Computed values

Task: estimate the PBEsol result for TiHf$_{3}$C$_{3}$N (R3m, No. 160) (-0.5% biaxial strain in the (0001) plane).
Answer: electronic density of states near the Fermi level (within about 0.2 eV) 0.194 states/eV per atom, E(ε) − E(0) 1.095 meV atom⁻¹ and half-trace of the in-plane stress tensor (compression negative) -2.935 GPa

Q: What does PBE give for LaWAs$_{3}$ (R$\bar{3}$c, No. 167) (remark: doubtful)?
A: The electronic density of states near the Fermi level (within about 0.2 eV) is 0.445 states/eV per atom.

Q: What does LDA give for WMoN$_{2}$ (Pmm2, No. 25) (+2% biaxial strain in the (010) plane)?
A: The electronic density of states near the Fermi level (within about 0.2 eV) is 0.559 states/eV per atom and the ⟨v$_{F}$⟩ is 5.138 10⁵ m/s.

Q: What does AM05 give for TiWN (Cm, No. 8) (-0.75% biaxial strain in the (001) plane)?
A: The electronic density of states near the Fermi level (within about 0.2 eV) is 0.361 states/eV per atom, the E(ε) − E(0) is 2.039 meV atom⁻¹ and the half-trace of the in-plane stress tensor (compression negative) is -3.737 GPa.

Q: What does PBE give for Zr$_{6}$CN$_{3}$ (R3, No. 146) (+0.75% uniaxial strain along [0001])?
A: The electronic density of states near the Fermi level (within about 0.2 eV) is 0.625 states/eV per atom, the E(ε) − E(0) is 0.781 meV atom⁻¹ and the axial stress under uniaxial loading (tensile positive) is 2.220 GPa.

Q: What does PBE give for Ni$_{2}$Zn$_{2}$SbAs (P4mm, No. 99)?
A: The electronic density of states near the Fermi level (within about 0.2 eV) is 0.438 states/eV per atom.

Task: estimate the PBE+D3(BJ) result for TaMoS$_{4}$ (P$\bar{6}$m2, No. 187) (+1.2% biaxial strain in the (0001) plane).
Answer: electronic density of states near the Fermi level (within about 0.2 eV) 0.396 states/eV per atom, E(ε) − E(0) 3.969 meV atom⁻¹ and half-trace of the in-plane stress tensor (compression negative) 3.139 GPa

Task: estimate the PBEsol result for Co$_{5}$Pd$_{3}$ (Pm, No. 6).
Answer: electronic density of states near the Fermi level (within about 0.2 eV) 0.876 states/eV per atom, spin polarization ratio near the Fermi energy -63.11 % and max. atomic spin moment m$_{s}$ 1.820 μB

Task: estimate the LDA result for Si2CGe (R3m) (-1% biaxial strain in the (0001) plane).
Answer: electronic density of states near the Fermi level (within about 0.2 eV) 0.203 states/eV per atom

Task: estimate the LAK result for SbO$_{2}$ (P4$_{2}$/mnm, No. 136).
Answer: electronic density of states near the Fermi level (within about 0.2 eV) 0.301 states/eV per atom and relative total energy (C2/c phase taken as zero) 321.0 meV atom⁻¹

Task: estimate the rev-vdW-DF2 result for Sn$_{5}$C$_{4}$Ge (R3m, No. 160) (-1.5% biaxial strain in the (0001) plane).
Answer: electronic density of states near the Fermi level (within about 0.2 eV) 0.236 states/eV per atom, E(ε) − E(0) 3.619 meV atom⁻¹ and half-trace of the in-plane stress tensor (compression negative) -2.341 GPa

Q: What does PBE give for Pb$_{2}$ZnSeTe$_{2}$ (I4mm, No. 107) (remark: doubtful)?
A: The electronic density of states near the Fermi level (within about 0.2 eV) is 0.093 states/eV per atom.

Task: estimate the optB88-vdW result for PdPtS$_{2}$ (R3m, No. 160).
Answer: electronic density of states near the Fermi level (within about 0.2 eV) 0.585 states/eV per atom, ⟨v$_{F}$⟩ 5.498 10⁵ m/s, arithmetic mean of the Voigt and Reuss shear moduli 26.05 GPa, Hill Young's modulus E$_{H}$ 68.92 GPa, elastic constant C$_{11}$ 128.8 GPa and elastic constant C$_{12}$ 68.97 GPa

Q: What does LDA give for IrPtO4 (P-3m1)?
A: The electronic density of states near the Fermi level (within about 0.2 eV) is 0.441 states/eV per atom.

Q: What does PBEsol give for alpha-TiO (-1% biaxial strain in the (001) plane) (remark: doubtful)?
A: The electronic density of states near the Fermi level (within about 0.2 eV) is 0.378 states/eV per atom.

Task: estimate the PBE result for HfTa3Si4 (Pmm2).
Answer: electronic density of states near the Fermi level (within about 0.2 eV) 0.454 states/eV per atom

Task: estimate the LDA result for Cu2CeSiGe (No. 107) (+1.6% biaxial strain in the (100) plane) (remark: doubtful).
Answer: electronic density of states near the Fermi level (within about 0.2 eV) 1.189 states/eV per atom and spin polarization ratio near the Fermi energy 62.79 %

Q: What does LDA give for KGaO$_{2}$ (P4/mmm, No. 123)?
A: The electronic density of states near the Fermi level (within about 0.2 eV) is 0.170 states/eV per atom and the ⟨v$_{F}$⟩ is 3.100 10⁵ m/s.

Q: What does PBEsol give for Ge$_{2}$SbAuTe$_{5}$ (P3m1, No. 156) (-1% biaxial strain in the (0001) plane)?
A: The electronic density of states near the Fermi level (within about 0.2 eV) is 0.617 states/eV per atom.

Q: What does LDA give for CrCS (Pmn2$_{1}$, No. 31) (+0.8% biaxial strain in the (001) plane)?
A: The electronic density of states near the Fermi level (within about 0.2 eV) is 0.642 states/eV per atom, the E(ε) − E(0) is 1.245 meV atom⁻¹ and the half-trace of the in-plane stress tensor (compression negative) is 2.313 GPa.

Task: estimate the PBE result for Pd$_{2}$NiGe$_{2}$Si (P$\bar{4}$m2, No. 115) (-3.6% biaxial strain in the (001) plane).
Answer: electronic density of states near the Fermi level (within about 0.2 eV) 0.274 states/eV per atom

Task: estimate the WC result for WN (Fm$\bar{3}$m, No. 225).
Answer: electronic density of states near the Fermi level (within about 0.2 eV) 0.637 states/eV per atom and ⟨v$_{F}$⟩ 8.395 10⁵ m/s

Q: What does PBE give for TiNbSi$_{4}$ (F222, No. 22) (-0.75% biaxial strain in the (001) plane)?
A: The electronic density of states near the Fermi level (within about 0.2 eV) is 0.256 states/eV per atom.

Task: estimate the PBE result for Ti$_{2}$TaCo$_{3}$ (P4/mmm, No. 123).
Answer: electronic density of states near the Fermi level (within about 0.2 eV) 0.889 states/eV per atom